Calculated properties

When yttrium diffusing by the vacancy mechanism in Rh in Fm-3m (substitutional on the Rh site, paired with V_Rh) is calculated with r2SCAN (remark: this method missed its lab check on differences between solutes), the activation energy for diffusion including vacancy formation, thermal equilibrium vacancies is 3.14 eV and the E$_a$ for diffusion at constant c$_v$ is 1.29 eV. When Ca/Si co-substituted wurtzite Al$_{0.75}$Sc$_{0.25}$N with cation-site fractions of 2.08% Ca and 2.08% Si (stress-free, single Al$_{34}$Sc$_{12}$SiCaN$_{48}$ special quasirandom structure, lowest-barrier path found without constraints for polarization reversal in 48 formula units) is calculated with r2SCAN (remark: not checked against measurements), the ferroelectric switching energy barrier is 71.0 meV per formula unit. When Al on C's site at the intrinsic stacking fault on (111) in C in Fd-3m (charge 0, with its carrier, as in a heavily doped crystal, relative to its site in the bulk) is calculated with r2SCAN (VASP) (remark: not checked against measurements), the site energy at 0.3 Å from the fault center (hexagonal stacking) is -0.682 eV, the site energy at 1.8 Å from the fault center (hexagonal stacking) is -0.242 eV, the segregation energy in a cubic-stacked layer 2.3 Å from the fault centre is -0.403 eV, the segregation energy in a cubic-stacked layer 3.9 Å from the fault centre is 0.073 eV and the segregation energy in a cubic-stacked layer 10.1 Å from the fault centre is 0.000 eV. We ran HSE06 on a lanthanum atom occupying a hafnium lattice site (LaHf) in zircon-type HfSiO$_4$ (spin state with total moment 1 μB for defect charge 0 and 0 μB for defect charge -1) (remark: the carrier changes its orbital on the way; from an extrapolated curve; such barriers missed their lab check, and real ones can be far lower) and found that its ΔE$_b$ for hole capture, q = -1 (classical, from potential energy curves along the configuration coordinate) is 0.03 eV. We ran r2SCAN+rVV10 on a loss peak (mostly the Si-H stretch of SiH2 bonded to N and O; the lower in wavenumber of 2 such) in the infrared difference spectrum (after less before, reacting groups only, field normal to the surface, 20 cm-1 line width) of the step O-SiH2(NHtBu)* + H2O → O-SiH2(OH)* + tBuNH2 (earlier: SiH2(NHtBu)2 binds at O-H and loses NHtBu as tBuNH2) on a-InGaZnO$_4$ with 6.9 surface OH sites per nm² (1.2 nm² surface cell) (remark: such values missed their lab check in r2SCAN+rVV10; one small patch, and a learned potential made the glass; the product may have lower forms) and found that its harmonic normal-mode frequency is 2155 cm⁻¹. We ran r2SCAN+rVV10 on the band of the O-H stretch of OH bonded to three La (the higher in wavenumber of 2 such; one mode per cell) at the reacting site before the step O-H* + O-HfCl3* → (O)2HfCl2* + HCl (earlier: HfCl4 binds at O-H and loses Cl as HCl) on hydroxylated hexagonal La2O3(0001), with 10.0 OH per nm² (1.2 nm² cell) (remark: such values missed their lab check in r2SCAN+rVV10; one of several forms of this termination) and found that its harmonic normal-mode frequency is 3802 cm⁻¹, its fundamental frequency in the Morse oscillator model is 3615 cm⁻¹ and its harmonic wavenumber with deuterium substituted for hydrogen is 2768 cm⁻¹. We ran r2SCAN+rVV10 on a fluorine atom occupying an antimony lattice site (FSb) in ordered Ga$_{0.5}$Al$_{0.5}$Sb in P-4m2 (alloy with an ordered atomic arrangement) (remark: this charge state isn't settled) and found that its Bader charge of the F atom in charge state +2 is -0.98 e, its Bader charge of the F atom in charge state 0 is -1.01 e and its Bader charge of the F atom in charge state -2 is -1.00 e. When the calcium-scandium pair (CaGa–ScGa) in wurtzite GaN (charge 0, spin 1/2, about C1 symmetry, nucleus: Ca with 4 N at 2.19 to 2.25 Å, part of the defect, 2.25 Å from the atom with the most spin) is calculated with r2SCAN on HSE06 geometries (remark: the isotropic part lacks core polarization), the ⁴³Ca Fermi-contact hyperfine constant is -3.21 MHz and the anisotropic ⁴³Ca hyperfine constant b (A∥ = a + 2b) is -6.69 MHz.